Calculated properties

According to r2SCAN+U, RaLuFe4O7 in P1 has an electron band mass of 32.00 m_0.
At the DFT-r2SCAN level, ScNi15Ge4 in P4/mmm shows an occupation n_4p per Ge atom of 3.0 and an occupied Ge 4p band center relative to the Fermi level of -4.97 eV.
At the DFT-r2SCAN level, Ca2Ir3AlSi4 in P-4m2 shows a density of states at the Fermi level with spin-orbit coupling of 0.47 per eV per atom and an E_coh with spin-orbit coupling of 5.35 eV atom⁻¹.
At the r2SCAN+U+rVV10 shifted to the HSE06 gap level, Na2CrSnBr6 in P1 shows a long-wavelength index of refraction of 1.98, a clamped-ion dielectric permittivity ε(∞) of 3.90, a refractive index n (λ = 589 nm) of 2.07, a long-wavelength Δn of 0.017, a birefringence at 589 nm of 0.022 and an absorption threshold for vertical transitions at α = 1 μm⁻¹ of 2.38 eV.
According to DFT-r2SCAN, Sc5MgRh6 in Immm has an optical absorption per unit volume of a small spherical particle in water between 400 and 700 nm of 23 μm²/μm³ and an optical absorption per unit volume of a small spherical particle in water between 700 and 1350 nm of 4.8 μm²/μm³.
At the DFT-r2SCAN level, Na4Al3Si3O12(BH4) in P-43n shows a compression modulus of 56 GPa.
According to r2SCAN shifted to the HSE06 gap, GaSbO3 in Cc has an absorption threshold for vertical transitions at α = 1 μm⁻¹ of 4.33 eV, a computed absorption onset relative to the band gap of 0.91 eV, an absorption threshold for vertical transitions at α = 10 μm⁻¹ of 4.63 eV, a coefficient of direct absorption for 589 nm light of 0.00 per μm and an ideal solar cell efficiency for a 0.5 μm thick absorber with direct absorption only of 0.1 %.
According to DFT-r2SCAN, Ag2PbGaF8 in P2/m has an abs(C_Q) for Ga of 12.6 MHz and a highest ν_NQR(Ga) of 6.53 MHz.
According to r2SCAN+rVV10, C4H8Cl2GeO2 in C2/c has a formation energy relative to the convex hull of 179 meV/atom, an E_coh per atom of 4.10 eV atom⁻¹ and a density of 2.06 g/cm^3.
At the DFT-r2SCAN level, ordered Zr0.5Ti0.5Mo7 in Cmmm shows a minimum Mo–Mo interatomic distance of 2.68 Å, a closest Ti–Mo contact distance of 2.75 Å and a closest Zr–Mo contact distance of 2.75 Å.
At the r2SCAN+rVV10 level, La4YTe5 in I4/mmm shows a shear modulus of 23.7 GPa, an E-modulus of 63.1 GPa, a Poisson's ratio of 0.33, a density of 6.49 g/cm^3, a K of 62.1 GPa and a universal elastic anisotropy (A_U) of 6.1.
At the r2SCAN+rVV10 level, ZnGaSnSb3 in Imm2 shows a density of states at the Fermi level with spin-orbit coupling of 0.005 per eV per atom.